aluminum nitride, (110) film, ~11 Å thick, outermost Al replaced by B / PBEsol / mean distance to the nearest neighbour: 1.741 Å / height between the outermost atoms: 8.702 Å / distance from a replaced site to the nearest atom of the rest of the film: 1.485 Å
PbCdTe2(11-20) surface [R-3m], 8.8-Å-thick slab / PBEsol / mean distance to the nearest neighbour: 2.860 Å / distance between the film's outermost nuclei: 7.430 Å / shortest distance between two atoms: 2.786 Å
zinc tungstate(010) surface [P2/c], 11.6-Å-thick slab / PBE / mean distance to the nearest neighbour: 1.877 Å / distance between the film's outermost nuclei: 10.22 Å / shortest distance between two atoms: 1.801 Å
Fe3Co2Ni(110) surface [P4/mmm], 4.0-Å-thick slab / PBEsol / mean distance to the nearest neighbour: 2.350 Å / distance between the film's outermost nuclei: 2.129 Å / shortest distance between two atoms: 2.345 Å
TiVO4(100) surface [I-4m2], 5.7-Å-thick slab / PBE / mean distance to the nearest neighbour: 1.849 Å / distance between the film's outermost nuclei: 4.585 Å / shortest distance between two atoms: 1.750 Å
MnZn4Se5(11-20) surface [R3m], 4.1-Å-thick slab / r2SCAN / mean distance to the nearest neighbour: 2.382 Å / distance between the film's outermost nuclei: 2.576 Å / shortest distance between two atoms: 2.368 Å
rhombohedral BiI3 [R-3], sheet, 1 layer / PBE+D3(BJ) / mean distance to the nearest neighbour: 3.097 Å / height between the outermost atoms: 3.646 Å / lattice constant a: 7.540 Å
TaMoS2Te2 [Cm], sheet, 1L / PBE+D3(BJ) / mean distance to the nearest neighbour: 2.530 Å / height between the outermost atoms: 3.392 Å / lattice constant a: 3.420 Å / lattice constant b: 5.935 Å
CoCu(11-20) surface [P-6m2], 4.9-Å-thick slab / PBEsol / mean distance to the nearest neighbour: 2.350 Å / distance between the film's outermost nuclei: 3.639 Å / shortest distance between two atoms: 2.300 Å
ordered In0.2Ga0.4Al0.4Sb(11-20) surface [R3m], 4.4-Å-thick slab / PBEsol / mean distance to the nearest neighbour: 2.635 Å / distance between the film's outermost nuclei: 3.099 Å / shortest distance between two atoms: 2.604 Å
HfNbCN [P4/mmm], (110) surface, 4.5 Å film / PBE / mean distance to the nearest neighbour: 2.157 Å / distance between the film's outermost nuclei: 2.461 Å / shortest distance between two atoms: 2.117 Å
ordered Al0.625Ga0.375Te0.5Se0.5, sheet / PBEsol / mean distance to the nearest neighbour: 2.519 Å / height between the outermost atoms: 4.976 Å / lattice constant a: 7.795 Å / lattice constant b: 13.51 Å / mean distance from Ga to its 4 nearest neighbours: 2.580 Å / mean distance from Al to its 4 nearest neighbours: 2.532 Å
iron monosilicide, (001) film, ~9 Å thick, outermost Fe replaced by Ni / PBEsol / mean distance to the nearest neighbour: 2.276 Å / height between the outermost atoms: 7.250 Å / distance from a replaced site to the nearest atom of the rest of the film: 2.245 Å
cadmium pyroarsenate, (110) film, ~11 Å thick, outermost O replaced by Se / PBEsol / mean distance to the nearest neighbour: 1.847 Å / height between the outermost atoms: 11.58 Å / distance from a replaced site to the nearest atom of the rest of the film: 2.300 Å
cobalt, (0001) film, ~10 Å thick, outermost Co replaced by Ir / PBE / mean distance to the nearest neighbour: 2.486 Å / height between the outermost atoms: 8.408 Å / distance from a replaced site to the nearest atom of the rest of the film: 2.608 Å
WHfO4(100) surface [Pmn21], 6.1-Å-thick slab / PBE / mean distance to the nearest neighbour: 1.929 Å / distance between the film's outermost nuclei: 5.032 Å / shortest distance between two atoms: 1.868 Å
ordered In0.75Ga0.25As(010) surface [Cm], 8.5-Å-thick slab / PBEsol / mean distance to the nearest neighbour: 2.534 Å / distance between the film's outermost nuclei: 7.105 Å / shortest distance between two atoms: 2.433 Å
ordered Ga0.6Al0.4As0.2Sb0.8(100) surface [Imm2], 4.3-Å-thick slab / PBEsol / mean distance to the nearest neighbour: 2.558 Å / distance between the film's outermost nuclei: 3.212 Å / shortest distance between two atoms: 2.401 Å
layered lithium cobalt oxide(11-20) surface, 5.6-Å-thick slab / PBEsol / mean distance to the nearest neighbour: 1.867 Å / distance between the film's outermost nuclei: 4.082 Å / shortest distance between two atoms: 1.836 Å
SbVC2 [R3m], sheet, 2-layer-thick film / PBE+D3(BJ) / mean distance to the nearest neighbour: 2.000 Å / height between the outermost atoms: 10.33 Å / mean spacing of the layers: 6.914 Å
IrO2 [P42/mnm], (100) surface, 9.1 Å film / PBE / mean distance to the nearest neighbour: 1.963 Å / distance between the film's outermost nuclei: 8.774 Å / shortest distance between two atoms: 1.952 Å
BiSb3Se2Te4 [Cm], sheet, 2-layer-thick film / PBE+D3(BJ) / mean distance to the nearest neighbour: 2.985 Å / height between the outermost atoms: 17.02 Å / mean spacing of the layers: 9.888 Å
niobium phosphide(110) surface [I41md], 5.9-Å-thick slab / PBEsol / mean distance to the nearest neighbour: 2.452 Å / distance between the film's outermost nuclei: 4.767 Å / shortest distance between two atoms: 2.363 Å
RhNiAs(100) surface [P4/nmm], 8.9-Å-thick slab / PBEsol / mean distance to the nearest neighbour: 2.348 Å / distance between the film's outermost nuclei: 7.199 Å / shortest distance between two atoms: 2.315 Å
ordered Zr0.5Ti0.5Si(100) surface [Pmn21], 5.5-Å-thick slab / PBEsol / mean distance to the nearest neighbour: 2.485 Å / distance between the film's outermost nuclei: 3.886 Å / shortest distance between two atoms: 2.383 Å
NbSe2 [P63/mmc], sheet, 4 layers / PBE+D3(BJ) / mean distance to the nearest neighbour: 2.591 Å / height between the outermost atoms: 21.75 Å / mean spacing of the layers: 6.121 Å
AuCuAl4(110) surface [Cmme], 4.4-Å-thick slab / PBEsol / mean distance to the nearest neighbour: 2.525 Å / distance between the film's outermost nuclei: 2.802 Å / shortest distance between two atoms: 2.462 Å
Ta3CN2(010) surface [Amm2], 13.7-Å-thick slab / PBEsol / mean distance to the nearest neighbour: 2.054 Å / distance between the film's outermost nuclei: 12.75 Å / shortest distance between two atoms: 1.969 Å
α-lithium oxide(111) surface, 10.6-Å-thick slab / PBEsol / mean distance to the nearest neighbour: 1.978 Å / distance between the film's outermost nuclei: 9.187 Å / shortest distance between two atoms: 1.969 Å
Sn2GeSe6 [C2/m], sheet, 1 layer / r2SCAN+D3(BJ) / mean distance to the nearest neighbour: 2.629 Å / height between the outermost atoms: 3.206 Å / lattice constant a: 3.746 Å / lattice constant b: 19.47 Å
Cs2ZrI6 [Fm-3m], (111) surface, 20.0 Å film / PBEsol / mean distance to the nearest neighbour: 3.103 Å / distance between the film's outermost nuclei: 16.64 Å / shortest distance between two atoms: 2.833 Å
PtNiGeSi(110) surface [P4mm], 4.7-Å-thick slab / PBEsol / mean distance to the nearest neighbour: 2.413 Å / distance between the film's outermost nuclei: 2.572 Å / shortest distance between two atoms: 2.372 Å